First-principles data

Within GGA-PBEsol, As substituting for Sn (next to 6 Au, 2 In and 2 Pd) in PdAu4InSn2 (space group Pm) (1 in 8) is found to have a lattice constant a of 5.000 Å, a b-axis length of 4.974 Å, a c of 6.212 Å and a relative change in volume per atom of 1.026 %.
Within r²SCAN, lithium replacing mercury (Li_Hg) (site 4 of 4) in Cd₃Hg₄STe₆ (space group Cm) (12.5% Li-doped) is found to have a lattice constant a of 15.11 Å, a b-axis length of 4.508 Å, a c of 13.76 Å, a mean dopant–neighbour distance over the 4 closest atoms of 2.722 Å and a relative change in volume per atom of -1.504 %.